Computed values

Formula  System  Method  Remark  Result
β-Si₃N₄  B–H complex (B_Si–Hᵢ), spin state with total moment 0 μB for defect charge 0 and 1 μB for defect charge -1, metastable form of the defect at charge -1  HISS + one-dimensional multiphonon theory with HSE06 coupling  it has rearranged away from the named sites; one charge is never the lowest (negative U); one vibration describes it poorly; such values missed their lab check badly, and real capture can be far faster  direct NMP electron capture cross section, 300 K, charge state 0 2e-15 cm²
wurtzite GaN  Re atom occupying a Ga lattice site (ReGa), μ_tot(q = +2) = 2 μB, μ_tot(q = +1) = 1 μB  r²SCAN + one-dimensional multiphonon theory with HSE06 coupling  other routes probably dominate; such values missed their lab check badly, and real capture can be far faster  direct MPE hole capture cross section at room temperature (initial charge +1) 1.8e-23 cm²